Calculated properties

α-cristobalite SiO2(101) with 4.9 single silanols per nm², band of the O-H stretch of weakly hydrogen-bonded OH bonded to Si (the 3rd highest in wavenumber of 3 such; one mode per cell) at the reacting site after the step Hf-O-H* + TiCl4 → Hf-O-TiCl3* + HCl (earlier: HfCl4 binds at O-H and loses Cl as HCl, then H2O replaces the grafted group's Cl with OH, releasing HCl (three times)), 1.6 nm² cell by rev-vdW-DF2 (remark: such values missed their lab check in r2SCAN+rVV10; the product may have lower forms) => ω_harm 3466 cm^-1